DFT results

Task: estimate the r²SCAN result for a neutral Mo interstitial in WMoSe2Te2 in P3m1 (pure-element reservoirs, 24-atom supercell) (remark: doubtful: it includes the strain energy of another functional's geometry).
Answer: defect formation energy 4.90 eV

Q: What does PBE give for a neutral B-site vacancy (site 1 of 3) in LaB12Pb in P4/mmm (pure-element reservoirs, 28-atom supercell) (remark: doubtful: it includes the strain energy of another functional's geometry)?
A: The defect formation energy is 3.35 eV.

Task: estimate the SevenNet-0 (machine-learned potential) result for a neutral O vacancy (site 5 of 6) in GaAlO3 in P1 (30-atom cell, from the pure elements).
Answer: defect formation energy 5.17 eV

Task: estimate the LDA result for a neutral Ga interstitial in Ga3AsSb2 in P3m1 (pure-element reservoirs, 24-atom supercell) (remark: doubtful: it includes the strain energy of another functional's geometry).
Answer: defect formation energy 1.57 eV

Q: What does PBEsol give for a neutral W-site vacancy (site 2 of 2) in ordered W0.75Mo0.25Si2 in Pmmm (pure-element reservoirs, 24-atom supercell) (remark: doubtful: it includes the strain energy of another functional's geometry)?
A: The defect formation energy is 3.47 eV.

Task: estimate the r²SCAN result for a neutral Al vacancy (next to 1 Ir, 3 Mo and 6 Ru) in MoRu2Ir2Al4 in P3m1 (36-atom cell, from the pure elements).
Answer: defect formation energy -0.02 eV

Task: estimate the optB88-vdW result for the neutral Cu interstitial in germanium monosulfide in R3m (32-atom supercell, S-rich conditions) (remark: doubtful: it includes the strain energy of another functional's geometry).
Answer: defect formation energy 2.37 eV

Q: What does PBEsol give for a neutral P-on-W antisite in tungsten phosphide in P-6m2 (36-atom supercell, W-rich conditions)?
A: The defect formation energy is 3.64 eV.